Simulation summary

When the gas-phase dissociative ionization e⁻ + TiH2F → TiH2 + F⁺ + 2 e⁻ is calculated with CCSD(T)//ωB97X-D3(BJ) (remark: not checked against measurements), the Eth (thermochemical, 0 K) is 23.82 eV.
When the reaction Si-N + H2 → Si-H + H-N of one molecule with one Si-N bond in SiN:H (Si-rich, amorphous, H content 13 at.%, model Si52N56H16) (attack on Si bonded to 4 N, cleaving one typical 1.71 Å bond to N that links 3 Si, at 105° and 117° to that bond) is calculated with r²SCAN+rVV10 (remark: the glass is a bond-switching model; the attacked bond doesn't fully break), the zero-point vibrational energy correction to the reaction energy (isolated molecule and bare glass as reactants) is 0.28 eV.
We ran ωB97X-D3(BJ) on the bimolecular gas-phase insertion step SiF2 + SiH2Cl2 → SiHCl2SiHF2 and found that its reaction entropy change ΔS at 298 K and a pressure of 1 bar is -157.0 J/(mol K) and its zero-point energy correction to the reaction enthalpy is 6.9 kJ/mol.
We ran DD-RSH-CAM on an iridium substitutional in diamond cubic silicon (#227) and found that its zero-phonon line energy E_ZPL for capture of a hole by the defect with charge 0 is 0.56 eV.